Computed values

According to DFT (r2SCAN), a (10-12)-oriented PrNiHgH2 surface [P63/mmc, hexagonal] (spin-paired calculation) has a specific surface energy of 0.9 J m⁻².
According to r2SCAN+D4, the (010) surface of Li3OI [Cmcm] has a specific surface energy of 0.1 J m⁻².
According to DFT-PBE, a (001)-oriented D0a NbNi3 surface (spin-paired calculation) has a specific surface energy of 2.1 J m⁻².
At the r2SCAN+rVV10 level, the (11-21) surface of AgAlS2 [P3m1] shows a specific surface energy of 0.7 J m⁻².
According to r2SCAN+rVV10, a (103)-oriented Th2AuSi3 surface [Imm2, orthorhombic] has a specific surface energy of 1.4 J m⁻².
At the DFT-PBE level, the (001) surface of Sc2ZrAl [I4/mmm] shows a specific surface energy of 1.3 J m⁻².
According to r2SCAN+rVV10, a (001)-oriented YOBr surface [Pmmn, orthorhombic] has a specific surface energy of 0.1 J m⁻².
According to DFT-PBE, a (10-10)-oriented LaY surface [P63/mmc, hexagonal] has a specific surface energy of 0.8 J m⁻².
According to DFT (r2SCAN), the (112) surface of CaMgSi [I4/mmm] has a specific surface energy of 0.7 J m⁻².
According to DFT (r2SCAN), a (102)-oriented LaMg2Si2 surface [P4/mmm, tetragonal] has a specific surface energy of 1.2 J m⁻².
According to DFT (r2SCAN), the (10-14) surface of GaAcO3 [R-3c] has a specific surface energy of 1.3 J m⁻².
According to DFT-PBE, a (001)-oriented gamma-Nb4N3 surface has a specific surface energy of 1.6 J m⁻².
According to DFT (r2SCAN), a (111)-oriented Heusler Pd2ZrIn surface has a specific surface energy of 1.6 J m⁻².
According to DFT (r2SCAN), a (11-1)-oriented LiBa2Pt2 surface [C2/c, monoclinic] has a specific surface energy of 0.5 J m⁻².
According to DFT-PBE, a (102)-oriented TaW surface [P4/nmm, tetragonal] has a specific surface energy of 2.8 J m⁻².
According to DFT-PBE, a (110)-oriented CuAl2-type TiN2 surface (different surface termination) has a specific surface energy of 1.7 J m⁻².
At the r2SCAN+rVV10 level, a (100)-oriented antiperovskite Lu3InN surface shows a specific surface energy of 1.5 J m⁻².
At the DFT (r2SCAN) level, the (211) surface of MoGa4 [Im-3m] shows a specific surface energy of 1.5 J m⁻².
At the r2SCAN+rVV10 level, a (210)-oriented Zr2WTc surface [Fm-3m, cubic] shows a specific surface energy of 2.4 J m⁻².
According to r2SCAN+rVV10, a (20-1)-oriented IrB2 surface [C2/m, monoclinic] has a specific surface energy of 1.6 J m⁻².
At the DFT (r2SCAN) level, the (100) surface of Ba2Pd2P2H [P21] shows a specific surface energy of 0.5 J m⁻².
At the r2SCAN+rVV10 level, a (001)-oriented Pb5O4I2 surface [C2/m, monoclinic] shows a specific surface energy of 0.2 J m⁻².
According to r2SCAN+rVV10, a (010)-oriented NbSn2 surface [Fddd, orthorhombic] has a specific surface energy of 1.4 J m⁻².
According to DFT (r2SCAN), a (110)-oriented L21 Ru2TiSi surface has a specific surface energy of 2.7 J m⁻².